DFT results

Q: What does hybrid DFT (HSE06) give for K<sub>2</sub>CrO<sub>3</sub>(SO<sub>4</sub>) (P2<sub>1</sub>/c)?
A: The theoretical band gap is 4.03 eV.

Task: estimate the r²SCAN shifted to the HSE06 gap result for the sodium neptunium hafnium nitride Na<sub>3</sub>NpHf<sub>2</sub>N<sub>6</sub> (C2/m).
Answer: refractive index at long wavelengths 2.62, electronic permittivity 6.88, refractive index at 589 nm 3.02, birefringence at long wavelengths 0.567, birefringence at 589 nm 0.556 and onset of direct absorption at 1 per μm 2.11 eV

Q: What does DFT (r2SCAN) give for CaPtAl<sub>11</sub> intermetallic (C2/m)?
A: The absorption of a small sphere in water (400 to 700 nm) is 7.1 μm²/μm³ and the absorption of a small sphere in water (700 to 1350 nm) is 1.9 μm²/μm³.

Q: What does DFT (r2SCAN) give for the cesium barium cerium fluoride Cs<sub>2</sub>BaCeF<sub>8</sub> (I-4m2)?
A: The energy above hull is 29 meV/atom, the cohesive energy is 4.93 eV/atom and the density is 4.75 g/cm³.

Task: estimate the DFT (r2SCAN) result for SrIrPtAl5 (Imm2).
Answer: mean Bader basin volume (Sr) 19.0 Å³, mean Bader basin volume (Ir) 40.7 Å³, mean Bader basin volume (Pt) 39.0 Å³ and mean Bader basin volume (Al) 10.7 Å³

Task: estimate the r²SCAN+rVV10 result for the rubidium cerium scandium selenide Rb<sub>3</sub>Ce<sub>2</sub>ScSe<sub>6</sub> (C2/m).
Answer: nearest neighbours (Sc–Se) 2.78 Å, nearest neighbours (Ce–Se) 2.98 Å and nearest neighbours (Rb–Se) 3.38 Å

Task: estimate the DFT (r2SCAN) result for Mg<sub>2</sub>Ag<sub>2</sub>Zn intermetallic (C2/m).
Answer: width of hyperbolic range 0.00 eV and mean interband ε2 from 800 to 2500 nm 16

Task: estimate the hybrid DFT (HSE06) result for MoO<sub>2</sub>(HPO<sub>4</sub>)·H<sub>2</sub>O (P2<sub>1</sub>/m).
Answer: theoretical band gap 4.66 eV

Q: What does DFT (r2SCAN) give for barium superoxide (C2)?
A: The distance to the next valence band of its spin is 0.23 eV.

Task: estimate the DFT (r2SCAN) result for the palladium tin telluride Pd<sub>3</sub>SnTe (Pmc2<sub>1</sub>).
Answer: states at Fermi level with spin-orbit coupling 0.45 per eV per atom

Q: What does DFT (r2SCAN) give for the neodymium samarium copper oxide NdSm<sub>3</sub>Cu<sub>2</sub>O<sub>8</sub> (P4mm)?
A: The formation energy is -2.88 eV per atom.

Task: estimate the DFT (r2SCAN) result for ordered In<sub>1.5</sub>Al<sub>0.5</sub>F<sub>3</sub> (Fmmm).
Answer: electron density of states mass 1.7 m_e, effective density of conduction states at 300 K 5.8e+19 per cm³, distance to the next conduction band 1.78 eV, hole mass 0.71 m_e, hole density of states mass 1.4 m_e and effective density of valence states at 300 K 4.1e+19 per cm³

Q: What does DFT (r2SCAN) give for the nickel zinc germanide Ni<sub>8</sub>ZnGe<sub>2</sub> (Immm)?
A: The field gradient Vzz (Zn) is 0.26 ×10²¹ V/m², the field gradient's asymmetry (Zn) is 0.57, the quadrupole coupling size (Zn) is 0.770 MHz, the highest NQR line (Zn) is 0.219 MHz, the field gradient Vzz (Ge) is -1.65 ×10²¹ V/m² and the field gradient's asymmetry (Ge) is 0.77.

Q: What does DFT (r2SCAN) give for PdCu<sub>3</sub>Ga<sub>8</sub> intermetallic (Pm-3m)?
A: The volume is 16.2 Å³ per atom.

Q: What does r²SCAN+rVV10 give for NaPaSe<sub>2</sub>S (Cmcm)?
A: The distance to the next valence band is 0.00 eV.

Q: What does r²SCAN+rVV10 give for (H<sub>3</sub>O)<sub>2</sub>H<sub>2</sub>P<sub>2</sub>O<sub>6</sub> (Pccn)?
A: The mean Bader basin volume (H) is 1.3 Å³, the mean Bader basin volume (P) is 5.7 Å³ and the mean Bader basin volume (O) is 18.2 Å³.